With r2SCAN+U shifted to the HSE06 gap, we obtain for Cs$_{4}$UGe$_{8}$O$_{20}$ [P2$_{1}$/c, monoclinic] a calculated energy difference ΔE (absorption onset minus band gap) of 2.60 eV, a photon energy at which the direct absorption coefficient reaches 10 μm⁻¹ of 6.14 eV, an α$_{dir}$(589 nm) of 0.00 per μm and a maximum theoretical PV efficiency for a 0.5-micrometer-thick absorber (direct absorption only) of 1.7 %.

With r2SCAN+rVV10, we obtain for RbBr$_{6}$Cl [P1, triclinic] an enthalpy of formation of -0.54 eV atom⁻¹.

With r2SCAN, we obtain for Gd3Pt4 [R-3] a shortest Gd–Pt bond length of 2.86 Å and a nearest-neighbour spacing d(Pt–Pt) of 2.86 Å.

Calculations on Sc$_{2}$Cu$_{2}$Bi [P4/mbm, tetragonal] with r2SCAN yield a Fermi-level DOS projected onto Sc 3d orbitals (per eV per Sc atom) of 0.50, a Fermi-level DOS projected onto Cu 3d orbitals (per eV per Cu atom) of 0.050, a Fermi-level DOS projected onto Bi 6s orbitals (per eV per Bi atom) of 0.010 and a Fermi-level DOS projected onto Bi 6p orbitals (per eV per Bi atom) of 0.089.

With r2SCAN, we obtain for La$_{2}$MgSn$_{9}$ [P4/mmm, tetragonal] an imaginary part of the interband dielectric function at 3 eV of 12 and an imaginary part of the interband dielectric function at 5 eV of 4.7.

Calculations on MgGa$_{6}$Al$_{3}$ [P2$_{1}$/m, monoclinic] with r2SCAN yield an average volume per atom of 17.2 Å^3/atom.

Calculations on KCaBiF$_{6}$ [P-6, hexagonal] with r2SCAN yield a calculated direct gap E$_{g}$,dir with spin-orbit coupling included of 4.88 eV.

Calculations on WCo2Ni [P4/mmm] with r2SCAN yield an average imaginary part of the interband relative permittivity (800–2500 nm) of 48.

With r2SCAN, we obtain for Ca2LaMg2 [Cmcm] an enthalpy of formation of -0.04 eV atom⁻¹.

With r2SCAN+rVV10, we obtain for BaInBi$_{2}$ [P4/nmm, tetragonal] a 5p-projected electron count per Ba site in the occupied bands of 6.0, an occupied Ba 5p band center relative to the Fermi level of -14.18 eV, a 5s-projected electron count per In site in the occupied bands of 1.4, an occupied In 5s band center relative to the Fermi level of -5.37 eV, a 5p-projected electron count per In site in the occupied bands of 1.9 and a 6s-projected electron count per Bi site in the occupied bands of 1.8.

With r2SCAN + spin-orbit coupling, we obtain for Ra$_{3}$(AsO$_{4}$)$_{2}$ [R-3m, rhombohedral] a VB spin splitting of 0.00 meV, a VB spin-splitting coefficient α of 0.00 eV Å, a conduction-electron spin splitting of 0.00 meV and a conduction-band spin-splitting constant α of 0.00 eV Å.

Calculations on CsGaS3 [P21/c] with r2SCAN+rVV10 yield a m$_{e}$* of 2.10 m₀.

Calculations on Cs$_{5}$At$_{2}$Cl$_{3}$ [C2/m, monoclinic] with r2SCAN+rVV10 yield a main component V$_{zz}$ of the EFG tensor at At of 1.08 ×10²¹ V/m² and an electric field gradient asymmetry η at the astatine nucleus of 0.92.

With r2SCAN+rVV10, we obtain for SeOF$_{2}$ [Pca2$_{1}$, orthorhombic] an elastic modulus c$_{11}$ of 24.2 GPa, an elastic modulus c$_{12}$ of 7.6 GPa, an elastic modulus c$_{13}$ of 14.3 GPa, an elastic modulus c$_{22}$ of 28.8 GPa, an elastic modulus c$_{23}$ of 8.5 GPa and an elastic modulus c$_{33}$ of 27.0 GPa.

With r2SCAN+U, we obtain for MnSnO$_{3}$ [R3c, rhombohedral] a bulk/shear modulus ratio of 2.21, a speed of sound (longitudinal) of 6.81 km/s, a transverse sound velocity of 3.61 km/s, a mean sound velocity v$_{m}$ of 4.04 km/s, a Debye temperature θ$_{D}$ of 528 K and a κ$_{min}$ of 1.5 W m⁻¹ K⁻¹.

Calculations on RuIr6Ga [P4/mmm] with r2SCAN (remark: metallic, and in good metals electrons carry most of the heat) yield a bulk/shear modulus ratio of 1.87, a speed of sound (longitudinal) of 5.40 km/s, a transverse sound velocity of 3.02 km/s, a mean sound velocity v$_{m}$ of 3.36 km/s, a Debye temperature θ$_{D}$ of 414 K and a κ$_{min}$ of 1.1 W m⁻¹ K⁻¹.